## triclinic SrNi$_2$Co$_2$O$_8$ [#2], no spin
r²SCAN+U results
calculated band gap: 1.60 eV

## tetragonal TiCoGa$_5$ [#123], (1 1 2) surface, no spin
r²SCAN+rVV10 results
work function: 4.69 eV

## trigonal Fe$_{10}$Si$_6$B [#162]
r2SCAN meta-GGA results
net magnetic moment: 1.01 μB/atom

## Tl2V3HS6 [P63/mcm]
r²SCAN+rVV10 results
density: 5.63 g/cm³
cohesive energy: 4.20 eV/atom
states at Fermi level: 0.107 per eV per atom